Calculated properties

[PBE] ordered Cd0.5Zn0.5O (Pmc2_1), (010) slab, 12.1 Å thin film: ionisation energy = 5.5 eV
[PBEsol] In4Te5S (Cm), neutral Te vacancy (site 3 of 3), 30-atom cell, from the pure elements: E_form = 0.8 eV
[PBE+D3(BJ)] Au3AgIn (P3m1), (11-20) slab, 4.6 Å thin film: work function φ = 4.7 eV
[r²SCAN] anti-rutile Ti2N, (001) slab, 4.6 Å thin film: density of states N(E) averaged over approximately E_F ± 0.2 eV = 0.967 states/eV per atom